DFT results

We ran r²SCAN+rVV10 on an individual Sn atom on an uncovered InAs(110) substrate and found that its nearest As neighbor distance in the transition-state geometry of the most favorable hop is 2.77 angstrom, its saddle-point height over the outermost atom of the clean surface, lowest-energy hopping path is 1.48 angstrom, its atoms-in-molecules (AIM) charge at the saddle point of the minimum-barrier hop is 0.33 e and its abs(ms) of the adatom from Hirshfeld partitioning, saddle point of the lowest-barrier hop is 0.05 Bohr magnetons.